Calculated properties

We ran RPBE on cristobalite-like BPO4 (-1.5% uniaxial strain along [110]) and found that its me* is 0.59 m_0.
When tetragonal ordered Sn0.75Ge0.25O2 [I-42m] (at 10 GPa) is calculated with PBEsol, the lattice parameter a is 4.895 Å, the unit-cell edge length c is 10.37 Å, the crystallographic density Dx is 7.443 g/cm3, the ⟨dNN⟩ is 1.921 Å, the minimum first-shell coordination distance d_min of Sn is 2.002 Å and the d_max from Sn to its first coordination shell is 2.156 Å.